Calculated properties

the elementary step H2* → 2H* on Mo(110) in the presence of 7.1 CO* per nm² (lateral cell area: 1.12 nm²) was studied in harmonic transition-state theory on r2SCAN+rVV10//rev-vdW-DF2 (remark: the same calculation in rev-vdW-DF2 missed its lab check on clean surfaces' barriers), where its 200 °C forward rate constant, log10(k/s⁻¹) equals 12.3, its 300 °C forward rate constant, log10(k/s⁻¹) equals 12.4, its 400 °C forward rate constant, log10(k/s⁻¹) equals 12.5, its log10(k_rev/s⁻¹) at 300 °C, per site at unit coverages equals 4.3 and its common logarithm of the reaction probability per surface collision from the gas phase at 300 °C, layer blocking not included equals -0.2.

the reaction Ru(acac)* → Ru(CH3C(O)CHC(CH2)O)* + H* on Ru(10-15) (acac: acetylacetonate) was studied in harmonic transition-state theory on RPBE//rev-vdW-DF2, where its 200 °C forward rate constant, log10(k/s⁻¹) equals 7.1, its 300 °C forward rate constant, log10(k/s⁻¹) equals 8.0, its 400 °C forward rate constant, log10(k/s⁻¹) equals 8.6 and its log10(k_rev/s⁻¹) at 300 °C, per site at unit coverages equals 3.1.

the reaction Ti(N(CH3)2)2Cl2* + H* → Ti(N(CH3)2)2Cl* + HCl* on Si-terminated C54-TiSi2(111) was studied in harmonic transition-state theory on optB88-vdW//rev-vdW-DF2 (remark: the same calculation in rev-vdW-DF2 missed its lab check on barriers), where its log10 of the site-normalized forward rate constant in s⁻¹ at unit coverages, 200 °C equals -6.7, its log10 of the site-normalized forward rate constant in s⁻¹ at unit coverages, 300 °C equals -3.1, its log10 of the site-normalized forward rate constant in s⁻¹ at unit coverages, 400 °C equals -0.6 and its log10(k_rev/s⁻¹) at 300 °C, per site at unit coverages equals 8.3.

NO* + * → N* + O* on Co(0001), with * a surface site was studied in harmonic transition-state theory on RPBE//rev-vdW-DF2, where its 200 °C forward rate constant, log10(k/s⁻¹) equals 0.2, its 300 °C forward rate constant, log10(k/s⁻¹) equals 2.4, its 400 °C forward rate constant, log10(k/s⁻¹) equals 3.9 and its log10(k_rev/s⁻¹) at 300 °C, per site at unit coverages equals -7.9.